orthorhombic LaY₂TaO₇ [No. 63], conduction electrons by r2SCAN with spin–orbit coupling -> Seebeck coefficient at 900 K (doping 1e+18 per cm³) -743 μV/K, Seebeck coefficient at 900 K (doping 1e+19 per cm³) -544 μV/K, Seebeck coefficient at 900 K (doping 1e+20 per cm³) -346 μV/K, Seebeck coefficient at 900 K (doping 1e+21 per cm³) -152 μV/K
tetragonal Ag₃CuIn₄Te₈ [No. 81], conduction electrons by HSE06 with spin–orbit coupling -> Seebeck coefficient at 900 K (doping 1e+18 per cm³) -332 μV/K, Seebeck coefficient at 900 K (doping 1e+19 per cm³) -166 μV/K, Seebeck coefficient at 900 K (doping 1e+20 per cm³) -96 μV/K
defect chalcopyrite zinc indium telluride by r2SCAN and r2SCAN+rVV10 -> highest polar longitudinal frequency 194 cm-1
CuAu-type copper indium sulfide by DFT (r2SCAN) -> thermal pressure at 300 K (a) 2.0 MPa/K, thermal pressure at 300 K (b) 2.0 MPa/K, thermal pressure at 300 K (c) 1.9 MPa/K